| Crystal | Space group | System | Functional | Remark | Specific surface energy [J/m2] | experiment |
|---|---|---|---|---|---|---|
| wurtzite cadmium(II) oxide(11-20) surface | - | t_film = 7.3 Å | PBEsol | - | 0.8 | CdO (Fm-3m): mean surface energy 0.5 J/m² (rough surface enthalpy from heat of dissolution of powder, heat of solution calorimetry) |
| α-cristobalite silicon dioxide(100) surface | P4_12_12 | t_film = 10.1 Å | MS2 | doubtful: it includes the strain energy of another functional's geometry | 2.2 | SiO2 (phase not stated): mean surface energy 0.287 J/m² |
| FeAsS (iron sulfarsenide) | P2_1/c | (001) face, t_film = 5.3 Å | PBEsol | doubtful | 1.2 | - |
| BiSeI | Pnma | (010) surface, 4.2 Å film | PBEsol | doubtful: it includes the strain energy of another functional's geometry | 0.2 | - |
| Ni3In2Bi2(110) surface | C2/m | t_film = 4.0 Å | PBEsol | doubtful: it includes the strain energy of another functional's geometry | 1.0 | - |
| Ru3Rh4(100) surface | C2/m | t_film = 4.5 Å | PBE | - | 2.6 | - |
| stolzite (lead(II) tungstate) | - | (001) face, t_film = 9.0 Å | PBEsol | - | 0.3 | - |
| Cd3Se2Te(11-20) surface | P3m1 | t_film = 4.4 Å | PET-OMat-S (machine-learned potential) | - | 0.2 | - |
| L21 LuCu2In(110) surface | - | t_film = 4.6 Å | PBE | - | 1.2 | - |
| SnGe4C(11-20) surface | P3m1 | t_film = 3.9 Å | PBEsol | - | 0.4 | - |
| TiNbC2(11-20) surface | R-3m | t_film = 7.7 Å | PBEsol | - | 3.7 | - |
| MnCo(11-20) surface | P-6m2 | t_film = 7.3 Å | WC | doubtful: it includes the strain energy of another functional's geometry | 4.2 | - |
| SrZnAlSi2(11-20) surface | P3m1 | t_film = 8.3 Å | PBE+D4 | - | 1.0 | - |
| FeCoNi | I4mm | (110) surface, 8.7 Å film | PBEsol | - | 2.7 | - |
| CoWP(010) surface | Pnma | t_film = 7.4 Å | MACE-MPA-0 (machine-learned potential) | - | 2.3 | - |
| monoclinic magnesium tungsten oxide(010) surface | - | t_film = 17.3 Å | PBEsol | doubtful: it includes the strain energy of another functional's geometry | 0.6 | - |